DFT results

tetragonal PbTiO2Se in P4/mmm, #123, lattice parameters set to PbTiO2S values by MACE-MPA-0+D3(BJ) (machine-learned potential) (remark: without LO-TO splitting) -> ω_max(Γ) 365 1/cm
hexagonal ordered Sn0.5Ge0.5 in P63mc, #186, at 6 GPa by HSEsol (remark: doubtful: the step to a band edge, which was taken from another method's bands, may not hold here) -> theoretical energy band gap 0.0 eV